When parallel-stacked bilayer GaS halfway between the AbbA BccB and AbbA CaaC stackings (under +4% biaxial strain, stacking listed bottom to top, anions in uppercase) is calculated with r²SCAN+rVV10 (remark: not checked against measurements), the E − E(AbbA BccB) is 16.92 meV per unit cell and the van der Waals gap (distance between facing atomic planes) is 3.249 Å.